Computed values

compound, functional, remark, log10(k∞/s⁻¹) at 200 °C, log10(k∞/s⁻¹) at 300 °C, log10(k∞/s⁻¹) at 400 °C
gas-phase reaction TaF4(NiPr2) → TaHF4 + iPrN=CMe2, transition-state theory on PBE0-D3(BJ), not checked against measurements; the saddle lies below the separated products, -6.8, -3.3, -0.8
gas-phase reaction SnMe3(OEt) → SnHMe3 + MeCHO, transition-state theory on CCSD(T)//PBE0-D3(BJ), not checked against measurements, -10.3, -6.1, -3.2
the gas-phase reaction Ge(OtBu)4 → Ge(OH)(OtBu)3 + Me2C=CH2, transition-state theory on PBE0-D3(BJ), not checked against measurements, -10.2, -5.9, -2.8
gas-phase reaction BCl2(OMe) → BHCl2 + HCHO, transition-state theory on ωB97M(2)//PBE0-D3(BJ), not checked against measurements, -18.2, -12.7, -8.8
gas-phase reaction Zr(tBu)(OMe)3 → ZrH(OMe)3 + Me2C=CH2, transition-state theory on ωB97M(2)//PBE0-D3(BJ), not checked against measurements, -2.8, 0.0, 2.0
the gas-phase reaction SiEtF3 → SiHF3 + C2H4, transition-state theory on ωB97M-V//PBE0-D3(BJ), not checked against measurements, -26.9, -20.0, -15.1
gas-phase reaction GeH4 → GeH2 + H2, transition-state theory on CCSD(T)//PBE0-D3(BJ), not checked against measurements, -8.5, -4.5, -1.6
gas-phase reaction InMe2(StBu) → InMe2(SH) + Me2C=CH2, transition-state theory on ωB97M-V//PBE0-D3(BJ), not checked against measurements, -12.8, -7.9, -4.5
gas-phase reaction SiH2Br2 → SiBr2 + H2, transition-state theory on ωB97M-V//PBE0-D3(BJ), not checked against measurements, -18.7, -13.0, -9.0
gas-phase reaction MoHBr3 → MoBr2 + HBr, transition-state theory on CCSD(T)//ωB97M-V, not checked against measurements; the program warned about an electronic state; the products need a change of spin, -15.5, -10.2, -6.6
gas-phase reaction SnCl3(StBu) → SnCl3(SH) + Me2C=CH2, transition-state theory on ωB97M(2)//PBE0-D3(BJ), not checked against measurements, -6.5, -2.9, -0.3
gas-phase reaction GeCl3(NHEt) → GeHCl3 + HN=CHMe, transition-state theory on ωB97M(2)//PBE0-D3(BJ), not checked against measurements, -19.3, -13.6, -9.6
gas-phase reaction PH2(OEt) → PH2(OH) + C2H4, transition-state theory on CCSD(T)//PBE0-D3(BJ), not checked against measurements, -15.9, -10.7, -7.0
the gas-phase reaction ZrCl3(NHtBu) → ZrCl3(NH2) + Me2C=CH2, transition-state theory on PBE0-D3(BJ), not checked against measurements, -13.9, -9.0, -5.4
gas-phase reaction HfCp2(NMe2)2 → HfCp2H(NMe2) + MeN=CH2, transition-state theory on PBE0-D3(BJ), not checked against measurements, -10.8, -6.7, -3.8
gas-phase reaction PH2(NiPr2) → PH + HNiPr2, transition-state theory on PBE0-D3(BJ), not checked against measurements; the products need a change of spin, -9.8, -5.7, -2.8